DFT results

Within DFT-r2SCAN, GaAl2NP2 (I-4m2) is found to have a mean electron effective mass of 0.16 electron masses.
Within r2SCAN+rVV10, Zn3MgO4 (P-4m2) (uniaxially strained by +3% along [110]) is found to have a volume of 12 Å³ per atom.
Within DFT (LDA), MnZn3 (Pm-3m) (remark: not the ground state) is found to have a net magnetic moment of 0.6 μB per atom.
Within DFT-PBEsol, FeSe (P63/mmc) (+0.75% uniaxial strain along [1-100]) is found to have a net magnetic moment of 0.9 μB per atom.